- alpha-gallium germanium telluride: r2SCAN+rVV10 total magnetic moment per atom 0.0 μ_B/atom
- Mo4Ni3Al5B4 [Pmmm]: DFT-PBEsol total magnetic moment per atom 0.0 μ_B/atom
- CuBS2 [I-42d]: vdW-DF-cx total magnetic moment per atom 0.0 μ_B/atom
- MgB2O4 [P21]: DFT-r2SCAN total magnetic moment per atom 0.0 μ_B/atom